La2MgAg3Al4 (space group P-4m2, No. 115) / r²SCAN / σ_abs/V for a small spherical nanoparticle in water at λ = 400–700 nm 21 μm²/μm³ / σ_abs/V for a small spherical nanoparticle in water at λ = 700–1350 nm 7.4 μm²/μm³
ZrCrAs (space group P-62m, No. 189) / r²SCAN / σ_abs/V for a small spherical nanoparticle in water at λ = 400–700 nm 13 μm²/μm³ / σ_abs/V for a small spherical nanoparticle in water at λ = 700–1350 nm 4.7 μm²/μm³
Hg (space group Cmmm) / r²SCAN / σ_abs/V for a small spherical nanoparticle in water at λ = 400–700 nm 10 μm²/μm³ / σ_abs/V for a small spherical nanoparticle in water at λ = 700–1350 nm 12 μm²/μm³
AgZn3Al4 (space group C2/m, No. 12) / r²SCAN / σ_abs/V for a small spherical nanoparticle in water at λ = 400–700 nm 4.3 μm²/μm³ / σ_abs/V for a small spherical nanoparticle in water at λ = 700–1350 nm 1.3 μm²/μm³
NbVMoRu (space group F-43m, No. 216) / r²SCAN / σ_abs/V for a small spherical nanoparticle in water at λ = 400–700 nm 8.1 μm²/μm³ / σ_abs/V for a small spherical nanoparticle in water at λ = 700–1350 nm 2.4 μm²/μm³
BaAg8In4 (space group I4/mmm, No. 139) / r²SCAN / σ_abs/V for a small spherical nanoparticle in water at λ = 400–700 nm 19 μm²/μm³ / σ_abs/V for a small spherical nanoparticle in water at λ = 700–1350 nm 3.4 μm²/μm³
Nb5Al3B (space group P63/mcm, No. 193) / r²SCAN / σ_abs/V for a small spherical nanoparticle in water at λ = 400–700 nm 14 μm²/μm³ / σ_abs/V for a small spherical nanoparticle in water at λ = 700–1350 nm 4.2 μm²/μm³
Y2MgAu3Zn4 (space group P-4m2, No. 115) / r²SCAN / σ_abs/V for a small spherical nanoparticle in water at λ = 400–700 nm 26 μm²/μm³ / σ_abs/V for a small spherical nanoparticle in water at λ = 700–1350 nm 4.1 μm²/μm³
Mn4InGeC2 (space group P-6m2, No. 187) / r²SCAN / σ_abs/V for a small spherical nanoparticle in water at λ = 400–700 nm 11 μm²/μm³ / σ_abs/V for a small spherical nanoparticle in water at λ = 700–1350 nm 3.8 μm²/μm³
BaNbV2O8 (space group P-3m1, No. 164) / r2SCAN+U / σ_abs/V for a small spherical nanoparticle in water at λ = 400–700 nm 1.4 μm²/μm³ / σ_abs/V for a small spherical nanoparticle in water at λ = 700–1350 nm 10 μm²/μm³
LaPdAl6 (space group P4/mmm) / r²SCAN / σ_abs/V for a small spherical nanoparticle in water at λ = 400–700 nm 12 μm²/μm³ / σ_abs/V for a small spherical nanoparticle in water at λ = 700–1350 nm 4.6 μm²/μm³
Ni2SbTe (space group P-3m1, No. 164) / r2SCAN+rVV10 / σ_abs/V for a small spherical nanoparticle in water at λ = 400–700 nm 19 μm²/μm³ / σ_abs/V for a small spherical nanoparticle in water at λ = 700–1350 nm 4.2 μm²/μm³